Simulation summary

[r2SCAN+rVV10] Rb2Pb2USe6 (space group C2/m): principal component of the electric field gradient at the uranium site = 6.21 ×10²¹ V/m², η of the EFG at U = 0.56